Computed values

Ba2LaGaO5 (Ima2), start: r²SCAN by G0W0@r2SCAN -> least direct gap by G0W0 from r2SCAN 5.90 eV, excess of the least direct gap over the band gap by G0W0 from r2SCAN 0.00 eV